Computed values

Compound, Space group, Method, Result
TlPa(BO3)2, C2/c, r2SCAN shifted to the HSE06 gap, n at 589 nm along the indicatrix axis 28° from the crystallographic c axis 1.84; principal refractive index at 589 nm (43° from a) 1.92; refractive index nb at 589 nm 1.93
SrLa3Ru, "Cmmm, no. 65", r2SCAN, single-crystal elastic constant C11 39.1 GPa; single-crystal elastic constant C12 17.6 GPa; single-crystal elastic constant C13 20.4 GPa; single-crystal elastic constant C22 49.1 GPa; single-crystal elastic constant C23 20.6 GPa; single-crystal elastic constant C33 50.9 GPa
BaAu4Al4, P42/nmc, r2SCAN, Ba 5p orbital occupancy per atom 6.0; occupied Ba 5p band centre relative to EF -13.63 eV; Au 5d orbital occupancy per atom 9.6; occupied Au 5d band centre relative to EF -5.40 eV; Al 3p orbital occupancy per atom 2.4; occupied Al 3p band centre relative to EF -3.52 eV
Ca3Ag3Sb2As, "P-62m, no. 189", r2SCAN, computed band-gap energy (incl. SOC) 0.09 eV
Sc3AlO6, "Cmc2_1, no. 36", r2SCAN, cell volume per atom 10.9 Å³/atom
La2Au3, "I4/mmm, no. 139", r2SCAN, La-5d N(EF) per eV per La atom 0.83; La-4f N(EF) per eV per La atom 0.10; Au-5d N(EF) per eV per Au atom 0.061
LiIO2F2, "Cmcm, no. 63", r2SCAN, E_form -1.51 eV/atom
ZnMnAl4Se8, C2, r2SCAN, zz component of the Zn electric-field-gradient tensor in its principal axis system 1.14 ×10²¹ V/m²; quadrupole asymmetry parameter for zinc 0.15; Zn quadrupolar coupling constant CQ (absolute value) 3.35 MHz; position of the highest-frequency peak in the zinc NQR spectrum 1.00 MHz; zz component of the Mn electric-field-gradient tensor in its principal axis system 1.03 ×10²¹ V/m²; quadrupole asymmetry parameter for manganese 0.25
Mg2Rh5AlB2, P4/mbm, r2SCAN, average Bader volume of Mg 5.3 Å3; average Bader volume of Rh 19.1 Å3; average Bader volume of Al 5.8 Å3; average Bader volume of B 7.3 Å3
TiTaNbRh, "F-43m, no. 216", r2SCAN, R at λ = 450 nm 65 %; R at λ = 550 nm 69 %; R at λ = 633 nm 69 %; R at λ = 650 nm 68 %
K2Li2CeSe4, C2/m, r2SCAN+rVV10, modulus of rigidity 17.5 GPa; Young modulus 44.2 GPa; transverse contraction ratio 0.27; ρ_calc 3.89 g/cm³; bulk modulus (K) 31.1 GPa; universal anisotropy index (5G_V/GR + KV/KR − 6) 0.62
Fr2BaNb2O7, "C2/m, no. 12", r2SCAN, average Bader charge of Fr 0.86 e; average Bader charge of Ba 1.59 e; average Bader charge of Nb 2.81 e; average Bader charge of O -1.28 e
K4SnAs2F14, "P-1, no. 2", r2SCAN, E(VB) − E(VB−1) 0.11 eV
HgSn2Bi2, "I4/mmm, no. 139", r2SCAN+rVV10, E_form 0.17 eV/atom
HfTi2C, "Cmmm, no. 65", r2SCAN, imaginary dielectric function ε2 (interband only) at 0.5 eV 20; imaginary dielectric function ε2 (interband only) at 0.75 eV 27; imaginary dielectric function ε2 (interband only) at 1 eV 27; imaginary dielectric function ε2 (interband only) at 1.25 eV 24; imaginary dielectric function ε2 (interband only) at 1.5 eV 24; imaginary dielectric function ε2 (interband only) at 2 eV 18
Mg30CoHfO32, "P4/mmm, no. 123", r2SCAN+U, size of the spin moment per cobalt atom with spin-orbit interaction included 1.84 Bohr magnetons; size of the spin moment per hafnium atom with spin-orbit interaction included 0.31 Bohr magnetons; spin contribution to the total magnetic moment with SOC 2.99 μB per formula unit
CaAgVO4, "P2_1/m, no. 11", r2SCAN, formation energy relative to the convex hull 88 meV/atom; cohesive energy per atom 5.32 eV/atom; ρ_calc 3.59 g/cm³
MgZr3Ir4, "R-3m, no. 166", r2SCAN, cell volume per atom 17.3 Å³/atom
FeInCrF6, "C2, no. 5", r2SCAN+U, conduction-band effective mass 2.40 m_0
KAcPdO3, "C2/m, no. 12", r2SCAN, cell volume per atom 16.8 Å³/atom
HgHF3, "P2_1/c, no. 14", r2SCAN, m*_DOS (electrons) 0.44 m_0; conduction band effective density of states Nc at 300 K 7.4e+18 per cm³; E_CB2 − E_CB1 2.64 eV; mh* 4.9 m_0; density of states effective mass of holes 8.6 m_0; Nv at 300 K 6.4e+20 per cm³
C9H10N3O9Sm, "P-1, no. 2", r2SCAN+rVV10, average Bader volume of Sm 14.7 Å3; average Bader volume of C 8.9 Å3; average Bader volume of O 16.7 Å3; average Bader volume of N 13.5 Å3; average Bader volume of H 3.3 Å3
LiCaOCl, "P6_3mc, no. 186", r2SCAN with spin–orbit coupling, r2SCAN-calculated gap including spin-orbit effects 4.87 eV
Rb2PuF7, "C2/c, no. 15", r2SCAN, cell volume per atom 16.2 Å³/atom
Li4NiPdO6, "C2, no. 5", r2SCAN+U shifted to the HSE06 gap, refractive index at 589 nm normal to the ab plane 2.52; refractive index nb at 589 nm 2.76; index of refraction along a at a wavelength of 589 nm 2.78
TbSb2, Cmce, r2SCAN+rVV10, ρλ product along the least favorable axis 151 ×10⁻¹⁶ Ω m²
alpha-cesium orthomolybdate, "Pnma, no. 62", r2SCAN, single-crystal elastic constant C11 43.3 GPa; single-crystal elastic constant C12 13.6 GPa; single-crystal elastic constant C13 14.7 GPa; single-crystal elastic constant C22 30.9 GPa; single-crystal elastic constant C23 15.8 GPa; single-crystal elastic constant C33 35.3 GPa
La6PdAu2, "P2_1/c, no. 14", r2SCAN, closest La–Pd contact distance 2.88 Å; closest La–Au contact distance 3.06 Å
TlPbAs3S6, Fdd2, r2SCAN, single-crystal elastic constant C11 35.6 GPa; single-crystal elastic constant C12 17.9 GPa; single-crystal elastic constant C13 9.2 GPa; single-crystal elastic constant C22 27.8 GPa; single-crystal elastic constant C23 8.6 GPa; single-crystal elastic constant C33 32.2 GPa
C12H14O6, "C222_1, no. 20", r2SCAN+rVV10, computed bandgap 4.17 eV
CeCrZrO6, P42nm, r2SCAN+U, closest Cr–O contact distance 1.90 Å; closest Zr–O contact distance 2.07 Å; closest Ce–O contact distance 2.18 Å
ScZnGaSn, Pmmm, r2SCAN, modulus of rigidity 34.0 GPa; Young modulus 89.0 GPa; transverse contraction ratio 0.31; ρ_calc 6.62 g/cm³; bulk modulus (K) 77.1 GPa; universal anisotropy index (5G_V/GR + KV/KR − 6) 0.21